Within r2SCAN, Hf6PtSn [P-3] is found to have a formation enthalpy of -0.44 eV/atom. W2Si3 [C2/m] was studied in PBEsol, where its formation enthalpy equals 0.01 eV/atom. Within HSE06, Ag2SiSe3 [Cmc21] is found to have a formation enthalpy of -0.37 eV/atom. Within HSE06, WSn2S4Se2 [C2/m] (remark: doubtful: it includes the strain energy of another functional's geometry) is found to have a formation enthalpy of -0.28 eV/atom. Within r2SCAN, NiAg3InBi [P3m1] is found to have a formation enthalpy of 0.14 eV/atom. Within N12, MoRu [R-3m] is found to have a formation enthalpy of 0.13 eV/atom. Within LDA, MgCd2ZnTe4 [R3m] (R3m order with 10% unlike pairs) (remark: doubtful: it includes the strain energy of another functional's geometry) is found to have a formation enthalpy of -0.39 eV/atom. Within PBEsol, Hf2Si3C2Ge3 [R3m] is found to have a formation enthalpy of 0.21 eV/atom. Within PET-OMat-S (machine-learned potential), Ba2VInAl2S8 [P-42m] is found to have a formation enthalpy of -1.29 eV/atom. CoTi3Cu4 [P4mm] was studied in HSE06 (remark: doubtful: it includes the strain energy of another functional's geometry), where its formation enthalpy equals 0.10 eV/atom. A 2D sheet of SnGeBi4Se8 was studied in r2SCAN (remark: doubtful: it includes the strain energy of another functional's geometry), where its formation enthalpy equals -0.35 eV/atom. HfPt6Ge6 [P6/mmm] was studied in MS0 (remark: doubtful: it includes the strain energy of another functional's geometry), where its formation enthalpy equals -0.29 eV/atom. CrB2 [R-3m] was studied in LDA, where its formation enthalpy equals -0.46 eV/atom. Experiment gives CrB2 (C32, hexagonal, P6/mmm) a formation enthalpy of -31 kcal/mol. Mg2N [R-3m] was studied in r2SCAN (remark: doubtful: it includes the strain energy of another functional's geometry), where its formation enthalpy equals -0.61 eV/atom. Y2Cu4Bi5 [I4/mmm] was studied in PET-OMAD-S (machine-learned potential), where its formation enthalpy equals -0.24 eV/atom. AgGa3AsPSe2 [P1] was studied in HSE06, where its formation enthalpy equals -0.52 eV/atom.